Simulation summary

compound; case; method; remark; harmonic wavenumber [cm-1]; harmonic wavenumber (D in place of the defect's H) [cm-1]
theta-Al2O3; hydrogen interstitial neighboring a substitutional fluorine impurity at the oxygen site, charge 0, at a 3-fold site of O, C1 symmetry, local vibrational mode: the highest of 3, mainly a stretch of Al-H; r2SCAN meta-GGA; rough, as the stretch pulls hard on its neighbours; 2005; 1437